DFT results

| Crystal | Symmetry | Theory | Remark | Result |
|---|---|---|---|---|
| SnSiP3 | Pnma | HSE06 + SOC | - | undoped b-axis Seebeck coefficient at 900 K -9 μV/K |
| Sn3GeO5 | P21 | r2SCAN + SOC | - | thermoelectric power of the undoped crystal along its lowest-resistivity direction at 900 K -95 μV/K |
| CaIrIn4 | Pmma | r2SCAN + SOC | The undoped crystal's own electrons and holes change the coefficient by 10 μV/K or more up to 10²¹ per cm³ at 300 K, up to 10²¹ at 600 K and up to 10²¹ at 900 K, and the second set's often at heavier doping and lower temperature too. Those values hang on the overlap, and on giving electrons and holes the same relaxation time. HSE06 gives these bands no gap | undoped thermopower at 300 K with ∇T along a 0 μV/K; undoped thermopower at 600 K with ∇T along a 5 μV/K; undoped thermopower at 900 K with ∇T along a 9 μV/K; undoped b-axis Seebeck coefficient at 300 K 2 μV/K; undoped b-axis Seebeck coefficient at 600 K 3 μV/K; undoped b-axis Seebeck coefficient at 900 K 5 μV/K |
| Ga4AsP3 | P-43m | HSE06 + SOC | - | intrinsic Seebeck coefficient at 900 K 28 μV/K |
| AgCu(BF4)2 | P-3m1 | r2SCAN + SOC | The undoped crystal's own electrons and holes change the coefficient by 10 μV/K or more up to 10¹⁹ per cm³ at 600 K and up to 10²⁰ at 900 K, and the second set's often at heavier doping and lower temperature too. Those values, of which some even have their sign reversed, hang on the gap, and on giving electrons and holes the same relaxation time. r2SCAN usually makes a gap too narrow. HSE06 gives these bands a gap of 3.28 eV; The holes are so heavy that they may hop rather than move in bands, which the calculation assumes | undoped thermopower at 600 K with ∇T along a -890 μV/K; Seebeck coefficient along c at zero doping and T = 600 K -890 μV/K |
| CdP2 | Pna21 | HSE06 + SOC | - | intrinsic Seebeck coefficient at 900 K -181 μV/K |
| Ir2ZnB2 | I4/mmm | HSE06 + SOC | - | intrinsic Seebeck coefficient at 300 K 17 μV/K; intrinsic Seebeck coefficient at 600 K 21 μV/K; intrinsic Seebeck coefficient at 900 K 19 μV/K |
| W2MoS6 | P3m1 | r2SCAN + SOC | The undoped crystal's own electrons and holes change the coefficient by 10 μV/K or more up to 10¹⁸ per cm³ at 900 K, and the second set's often at heavier doping and lower temperature too. Those values hang on the gap, and on giving electrons and holes the same relaxation time. r2SCAN usually makes a gap too narrow. HSE06 gives these bands a gap of 1.35 eV | Seebeck coefficient along c at zero doping and T = 600 K 348 μV/K |
| Rb2Au3Tl | Pmma | HSE06 + SOC | - | undoped thermopower at 300 K with ∇T along a 9 μV/K |
| ZrSiTe | P4/nmm | HSE06 + SOC | - | undoped thermopower at 600 K with ∇T along a -8 μV/K |
| ZrP2 | Pnma | HSE06 + SOC | - | Seebeck coefficient along c at zero doping and T = 300 K -9 μV/K; Seebeck coefficient along c at zero doping and T = 600 K -15 μV/K; Seebeck coefficient along c at zero doping and T = 900 K -18 μV/K |
| Cs2LiVS4 | Fddd | r2SCAN + SOC | - | intrinsic Seebeck coefficient at 900 K -172 μV/K |
| As2Te2Se | R-3m | HSE06 + SOC | - | intrinsic Seebeck coefficient at 300 K -381 μV/K |
| Ba2ZnBiP | P21/m | HSE06 + SOC | - | zero-doping Seebeck coefficient at 300 K in the third most conductive principal direction 208 μV/K; zero-doping Seebeck coefficient at 600 K in the third most conductive principal direction -3 μV/K |
| Ba2ZnZrS5 | Cmc21 | HSE06 + SOC | - | Seebeck coefficient along c at zero doping and T = 900 K -432 μV/K |
| AuSb2S2 | P21/m | HSE06 + SOC | - | thermoelectric power of the undoped crystal along its lowest-resistivity direction at 300 K -1 μV/K; thermoelectric power of the undoped crystal along its lowest-resistivity direction at 600 K -2 μV/K; thermoelectric power of the undoped crystal along its lowest-resistivity direction at 900 K -2 μV/K; thermoelectric power of the undoped crystal along its second-best conducting axis at 300 K 18 μV/K; thermoelectric power of the undoped crystal along its second-best conducting axis at 600 K 31 μV/K; thermoelectric power of the undoped crystal along its second-best conducting axis at 900 K 41 μV/K |
| SrIn2N2 | P63/mmc | HSE06 + SOC | - | Seebeck coefficient along c at zero doping and T = 900 K -152 μV/K |
| LiP | P21/c | HSE06 + SOC | - | thermoelectric power of the undoped crystal along its lowest-resistivity direction at 900 K -48 μV/K |
| RbAuCl4 | C2/c | r2SCAN + SOC | The holes are so heavy that they may hop rather than move in bands, which the calculation assumes | intrinsic Seebeck coefficient at 900 K -49 μV/K |
| SrSb2 | P21/m | r2SCAN + SOC | The undoped crystal's own electrons and holes change the coefficient by 10 μV/K or more up to 10¹⁹ per cm³ at 300 K, up to 10²⁰ at 600 K and up to 10²⁰ at 900 K, and the second set's often at heavier doping and lower temperature too. Those values, of which some even have their sign reversed, hang on the gap, and on giving electrons and holes the same relaxation time. r2SCAN usually makes a gap too narrow | intrinsic Seebeck coefficient at 300 K -4 μV/K |
| Sn3O4 | P42/mbc | r2SCAN + SOC | - | undoped thermopower at 900 K with ∇T along a -664 μV/K; Seebeck coefficient along c at zero doping and T = 900 K -628 μV/K |
| Sr2Sb2O2Te3 | C2/m | r2SCAN + SOC | The undoped crystal's own electrons and holes change the coefficient by 10 μV/K or more up to 10¹⁹ per cm³ at 600 K and up to 10¹⁹ at 900 K, and the second set's often at heavier doping and lower temperature too. Those values hang on the gap, and on giving electrons and holes the same relaxation time. r2SCAN usually makes a gap too narrow. HSE06 gives these bands a gap of 0.53 eV | thermoelectric power of the undoped crystal along its second-best conducting axis at 900 K 37 μV/K |
| Ba2AgSbO6 | I4/m | HSE06 + SOC | - | intrinsic Seebeck coefficient at 900 K -372 μV/K |
| CdAl4Sb4S | R3m | r2SCAN + SOC | The undoped crystal's own electrons and holes change the coefficient by 10 μV/K or more up to 10¹⁸ per cm³ at 900 K, and the second set's often at heavier doping and lower temperature too. Those values hang on the gap, and on giving electrons and holes the same relaxation time. r2SCAN usually makes a gap too narrow. HSE06 gives these bands a gap of 1.14 eV | undoped thermopower at 900 K with ∇T along a -16 μV/K |